Computed values

formula & symmetry & functional & BTE-calculated κ_latt in the direction of easiest heat flow at 300 K (DFT-HSE06) [W/(m K)] \\
\hline
ZnO & P63mc & DFT-HSE06 & 42.86 \\
β′-molybdenum trioxide & - & DFT-HSE06 & 7.51 \\